First-principles data

crystal & space group & functional & mean atomic volume [Å³ per atom] \\
\hline
YbH$_{4}$P$_{2}$ & I4$_{1}$/amd & HSE06 hybrid DFT & 16.4 \\